{"formula": "OsSi3Sm", "sg": "I4mm, tetragonal", "xc": "r2SCAN", "ε_2 at 3 eV excluding the intraband (Drude) term": 15, "ε_2 at 5 eV excluding the intraband (Drude) term": 10}
{"formula": "InLa8Zn2", "sg": "C2/m, monoclinic", "xc": "r2SCAN", "ε_2 at 0.5 eV excluding the intraband (Drude) term": 98, "ε_2 at 0.75 eV excluding the intraband (Drude) term": 68, "ε_2 at 1 eV excluding the intraband (Drude) term": 53, "ε_2 at 1.25 eV excluding the intraband (Drude) term": 43, "ε_2 at 1.5 eV excluding the intraband (Drude) term": 33, "ε_2 at 2 eV excluding the intraband (Drude) term": 22}
{"formula": "Sn2TaTi3", "sg": "Cmmm, orthorhombic", "xc": "r2SCAN", "ε_2 at 3 eV excluding the intraband (Drude) term": 15, "ε_2 at 5 eV excluding the intraband (Drude) term": 11}
{"formula": "Cu2SnSiAs4", "sg": "I-4", "xc": "r2SCAN", "ε_2 at 0.5 eV excluding the intraband (Drude) term": 26, "ε_2 at 0.75 eV excluding the intraband (Drude) term": 30, "ε_2 at 1 eV excluding the intraband (Drude) term": 20, "ε_2 at 1.25 eV excluding the intraband (Drude) term": 12, "ε_2 at 1.5 eV excluding the intraband (Drude) term": 7.7, "ε_2 at 2 eV excluding the intraband (Drude) term": 6.5}
{"formula": "Al4Ir3La2Pt", "sg": "P-4m2, tetragonal", "xc": "r2SCAN", "ε_2 at 3 eV excluding the intraband (Drude) term": 14, "ε_2 at 5 eV excluding the intraband (Drude) term": 7.1}
{"formula": "Ge4La2PdRh", "sg": "Amm2, orthorhombic", "xc": "r2SCAN", "ε_2 at 0.5 eV excluding the intraband (Drude) term": 41, "ε_2 at 0.75 eV excluding the intraband (Drude) term": 32, "ε_2 at 1 eV excluding the intraband (Drude) term": 24, "ε_2 at 1.25 eV excluding the intraband (Drude) term": 17, "ε_2 at 1.5 eV excluding the intraband (Drude) term": 17, "ε_2 at 2 eV excluding the intraband (Drude) term": 13}
{"formula": "Hf3PtRu2", "sg": "P4/mmm, tetragonal", "xc": "r2SCAN", "ε_2 at 0.5 eV excluding the intraband (Drude) term": 57, "ε_2 at 0.75 eV excluding the intraband (Drude) term": 36, "ε_2 at 1 eV excluding the intraband (Drude) term": 25, "ε_2 at 1.25 eV excluding the intraband (Drude) term": 24, "ε_2 at 1.5 eV excluding the intraband (Drude) term": 18, "ε_2 at 2 eV excluding the intraband (Drude) term": 15}
{"formula": "Ag6Ca12Ga", "sg": "Im-3, cubic", "xc": "r2SCAN", "ε_2 at 3 eV excluding the intraband (Drude) term": 4.3, "ε_2 at 5 eV excluding the intraband (Drude) term": 2.5}
{"formula": "As2CuLa", "sg": "I4/mmm, tetragonal", "xc": "r2SCAN", "ε_2 at 3 eV excluding the intraband (Drude) term": 16, "ε_2 at 5 eV excluding the intraband (Drude) term": 8.9}
{"formula": "AlGaIr2", "sg": "Fm-3m, cubic", "xc": "r2SCAN", "ε_2 at 0.5 eV excluding the intraband (Drude) term": 14, "ε_2 at 0.75 eV excluding the intraband (Drude) term": 27, "ε_2 at 1 eV excluding the intraband (Drude) term": 27, "ε_2 at 1.25 eV excluding the intraband (Drude) term": 22, "ε_2 at 1.5 eV excluding the intraband (Drude) term": 20, "ε_2 at 2 eV excluding the intraband (Drude) term": 15}
{"formula": "Ca2ZnGa3", "sg": "Fmmm", "xc": "r2SCAN", "ε_2 at 3 eV excluding the intraband (Drude) term": 8.6, "ε_2 at 5 eV excluding the intraband (Drude) term": 5.1}
{"formula": "IrLaYZn", "sg": "F-43m, cubic", "xc": "r2SCAN", "ε_2 at 0.5 eV excluding the intraband (Drude) term": 55, "ε_2 at 0.75 eV excluding the intraband (Drude) term": 57, "ε_2 at 1 eV excluding the intraband (Drude) term": 38, "ε_2 at 1.25 eV excluding the intraband (Drude) term": 22, "ε_2 at 1.5 eV excluding the intraband (Drude) term": 12, "ε_2 at 2 eV excluding the intraband (Drude) term": 9.7}
{"formula": "AgK3Te4", "sg": "Immm, orthorhombic", "xc": "r²SCAN+rVV10", "ε_2 at 0.5 eV excluding the intraband (Drude) term": 0.14, "ε_2 at 0.75 eV excluding the intraband (Drude) term": 1.4, "ε_2 at 1 eV excluding the intraband (Drude) term": 1.3, "ε_2 at 1.25 eV excluding the intraband (Drude) term": 0.49, "ε_2 at 1.5 eV excluding the intraband (Drude) term": 0.52, "ε_2 at 2 eV excluding the intraband (Drude) term": 3.7}
{"formula": "CaNi6Si4", "sg": "P-6m2, hexagonal", "xc": "r2SCAN", "ε_2 at 0.5 eV excluding the intraband (Drude) term": 68, "ε_2 at 0.75 eV excluding the intraband (Drude) term": 56, "ε_2 at 1 eV excluding the intraband (Drude) term": 38, "ε_2 at 1.25 eV excluding the intraband (Drude) term": 21, "ε_2 at 1.5 eV excluding the intraband (Drude) term": 16, "ε_2 at 2 eV excluding the intraband (Drude) term": 18}
{"formula": "Sc4SiSe2S", "sg": "P2/m", "xc": "r2SCAN", "ε_2 at 3 eV excluding the intraband (Drude) term": 6.5, "ε_2 at 5 eV excluding the intraband (Drude) term": 7.9}
{"formula": "SbSn2Te", "sg": "I4_1/amd, tetragonal", "xc": "r²SCAN+rVV10", "ε_2 at 0.5 eV excluding the intraband (Drude) term": 51, "ε_2 at 0.75 eV excluding the intraband (Drude) term": 28, "ε_2 at 1 eV excluding the intraband (Drude) term": 22, "ε_2 at 1.25 eV excluding the intraband (Drude) term": 58, "ε_2 at 1.5 eV excluding the intraband (Drude) term": 64, "ε_2 at 2 eV excluding the intraband (Drude) term": 31}
{"formula": "U", "sg": "Cmcm", "xc": "r2SCAN", "ε_2 at 0.5 eV excluding the intraband (Drude) term": 135, "ε_2 at 0.75 eV excluding the intraband (Drude) term": 91, "ε_2 at 1 eV excluding the intraband (Drude) term": 80, "ε_2 at 1.25 eV excluding the intraband (Drude) term": 75, "ε_2 at 1.5 eV excluding the intraband (Drude) term": 61, "ε_2 at 2 eV excluding the intraband (Drude) term": 44}
{"formula": "MoNb3O12Sr4", "sg": "Im-3m, cubic", "xc": "r²SCAN+U", "ε_2 at 3 eV excluding the intraband (Drude) term": 2.1, "ε_2 at 5 eV excluding the intraband (Drude) term": 2.2}
{"formula": "Se4Sn4Te", "sg": "I4/m, tetragonal", "xc": "r²SCAN+rVV10", "ε_2 at 0.5 eV excluding the intraband (Drude) term": 32, "ε_2 at 0.75 eV excluding the intraband (Drude) term": 18, "ε_2 at 1 eV excluding the intraband (Drude) term": 11, "ε_2 at 1.25 eV excluding the intraband (Drude) term": 5.6, "ε_2 at 1.5 eV excluding the intraband (Drude) term": 4.9, "ε_2 at 2 eV excluding the intraband (Drude) term": 18}
{"formula": "AuCa2Rh", "sg": "P4/mmm, tetragonal", "xc": "r2SCAN", "ε_2 at 0.5 eV excluding the intraband (Drude) term": 46, "ε_2 at 0.75 eV excluding the intraband (Drude) term": 45, "ε_2 at 1 eV excluding the intraband (Drude) term": 50, "ε_2 at 1.25 eV excluding the intraband (Drude) term": 34, "ε_2 at 1.5 eV excluding the intraband (Drude) term": 22, "ε_2 at 2 eV excluding the intraband (Drude) term": 10}
{"formula": "Fe2NbZr", "sg": "Fm-3m, cubic", "xc": "r2SCAN", "ε_2 at 0.5 eV excluding the intraband (Drude) term": 80, "ε_2 at 0.75 eV excluding the intraband (Drude) term": 52, "ε_2 at 1 eV excluding the intraband (Drude) term": 35, "ε_2 at 1.25 eV excluding the intraband (Drude) term": 30, "ε_2 at 1.5 eV excluding the intraband (Drude) term": 29, "ε_2 at 2 eV excluding the intraband (Drude) term": 29}
{"formula": "Er5Ge3C", "sg": "P63/mcm", "xc": "r2SCAN", "ε_2 at 0.5 eV excluding the intraband (Drude) term": 23, "ε_2 at 0.75 eV excluding the intraband (Drude) term": 16, "ε_2 at 1 eV excluding the intraband (Drude) term": 22, "ε_2 at 1.25 eV excluding the intraband (Drude) term": 28, "ε_2 at 1.5 eV excluding the intraband (Drude) term": 18, "ε_2 at 2 eV excluding the intraband (Drude) term": 13}
{"formula": "ScZr2Rh", "sg": "P4mm", "xc": "r2SCAN", "ε_2 at 3 eV excluding the intraband (Drude) term": 11, "ε_2 at 5 eV excluding the intraband (Drude) term": 9.2}
{"formula": "As12Os4Pr", "sg": "Im-3, cubic", "xc": "r2SCAN", "ε_2 at 0.5 eV excluding the intraband (Drude) term": 11, "ε_2 at 0.75 eV excluding the intraband (Drude) term": 3.2, "ε_2 at 1 eV excluding the intraband (Drude) term": 4.3, "ε_2 at 1.25 eV excluding the intraband (Drude) term": 4.3, "ε_2 at 1.5 eV excluding the intraband (Drude) term": 12, "ε_2 at 2 eV excluding the intraband (Drude) term": 13}